Computed values

Sr5Ca3Nb8Si4O28 (P1) / HSE / calculated E<sub>g</sub> (direct): 2.12 eV
PtTeO<sub>3</sub> (C2/m) / HSE06+D3 / calculated E<sub>g</sub> (direct): 2.53 eV / calculated fundamental gap including spin–orbit effects: 2.13 eV / mass density: 9.48 g/cm³ / signed distance to the hull of all other phases (positive above): 78 meV per atom
YAsO4 (P4/nbm) / HSE / calculated E<sub>g</sub> (direct): 5.54 eV
Ba<sub>2</sub>CaO<sub>2</sub>F<sub>2</sub> (I4/mmm) / r²SCAN / calculated E<sub>g</sub> (direct): 2.90 eV
B4AsP3 (P3m1) / HSE / calculated E<sub>g</sub> (direct): 3.39 eV / calculated fundamental gap including spin–orbit effects: 1.55 eV
brianite (Na<sub>2</sub>CaMg(PO<sub>4</sub>)<sub>2</sub>) / HSE / calculated E<sub>g</sub> (direct): 7.18 eV
AsS<sub>3</sub> (C2) / r2SCAN+rVV10 / calculated E<sub>g</sub> (direct): 2.35 eV
Mg<sub>3</sub>In<sub>2</sub>Sn<sub>3</sub>As<sub>8</sub> (P-42m) / HSE / calculated E<sub>g</sub> (direct): 0.87 eV / calculated fundamental gap including spin–orbit effects: 0.77 eV